Computed values

CaFe4Sb12 [Im-3], spins ferromagnetic | SCAN (remark: doubtful: it includes the strain energy of another functional's geometry) | formation energy per atom -0.14 eV atom⁻¹
Ti3Cu2Al [P4/mmm] | HSE06 | formation energy per atom -0.12 eV atom⁻¹
TaNbRu2Cu4 [Pmm2] | MACE-MPA-0 (machine-learned potential) | formation energy per atom 0.03 eV atom⁻¹
ZnTiH6 [Fm-3m] | PET-MAD-S 1.6 (machine-learned potential) | formation energy per atom 0.29 eV atom⁻¹
Pd4AgAuSn2 [P4/nmm] | LDA (remark: doubtful: it includes the strain energy of another functional's geometry) | formation energy per atom -0.38 eV atom⁻¹
InSbSe2 [C2/m] | PET-MAD-S 1.6 (machine-learned potential) | formation energy per atom -0.43 eV atom⁻¹
Hf2TiS4Se2 [P-3m1] | HSE06+D3(BJ) (remark: doubtful: it includes the strain energy of another functional's geometry) | formation energy per atom -1.66 eV atom⁻¹
BaCaSbH [P63mc] | MACE-MPA-0 (machine-learned potential) | formation energy per atom -0.84 eV atom⁻¹
AISe (AgInSe2) [R-3m] | SevenNet-l3i5 (machine-learned potential) | formation energy per atom -0.33 eV atom⁻¹ [experimental value: AgInSe2 (I-42d): formation enthalpy = -241.8 kJ/mol]
Sc2SbSe [Pmmn] | r2SCAN | formation energy per atom -1.48 eV atom⁻¹
strontium fluorotitanate (SrTiF6) [R-3m] | vdW-DF2 | formation energy per atom -3.93 eV atom⁻¹
C4H6N2O2Ge [Pmmn] | r2SCAN+D3(BJ) | formation energy per atom -0.38 eV atom⁻¹
TiNb4Mo5 [P4/mmm] | r2SCAN+rVV10 (remark: doubtful: it includes the strain energy of another functional's geometry) | formation energy per atom -0.09 eV atom⁻¹
Al4BPAs4 [Imm2] | TPSS (remark: doubtful: it includes the strain energy of another functional's geometry) | formation energy per atom -0.29 eV atom⁻¹
TlTaF8 [Amm2] | PBEsol | formation energy per atom -2.59 eV atom⁻¹
VFe2Al [P4/mmm] | r2SCAN | formation energy per atom -0.20 eV atom⁻¹